Computed values

DFT (r2SCAN) predicts that Ta4Mo3Rh [Pmmm] has a ρλ along the worst axis of 12.4 ×10⁻¹⁶ Ω m².
r2SCAN+U+rVV10 gives RbCdMnCl5 [C2/c] a Bader volume averaged over Rb sites of 27.9 Å3, a Bader volume averaged over Cd sites of 16.1 Å3, a Bader volume averaged over Mn sites of 14.3 Å3 and a Bader volume averaged over Cl sites of 33.4 Å3.